Simulation summary

Mg2Co4As3P (space group Amm2) | DFT (PBEsol) | magnetic moment 0.18 Bohr magnetons per atom
hexagonal Al3CuTi2(10-10) surface (space group No. 194), 13.3-Å-thick slab | DFT (PBEsol) | magnetic moment 0.15 Bohr magnetons per atom
hexagonal AlNi5(10-10) surface (space group No. 189), 3.7-Å-thick slab | DFT (r2SCAN) | magnetic moment 0.51 Bohr magnetons per atom
hexagonal Pt3Mn(0001) surface (space group No. 194), 6.8-Å-thick slab | HSEsol | magnetic moment 1.17 Bohr magnetons per atom
L12 Co3Ta(311) surface, 4.3-Å-thick slab | hybrid DFT (HSE06) | magnetic moment 0.94 Bohr magnetons per atom
hexagonal CrHf2B6(10-10) surface (space group No. 191), 9.2-Å-thick slab | DFT (r2SCAN) | magnetic moment 0.15 Bohr magnetons per atom
monoclinic CrNbHfN3 (space group No. 12) | DFT (r2SCAN) (remark: not the ground state) | magnetic moment 0.40 Bohr magnetons per atom
tetragonal Os2GdSi2(100) surface (space group No. 139), 8.3-Å-thick slab | DFT (PBEsol) | magnetic moment 1.42 Bohr magnetons per atom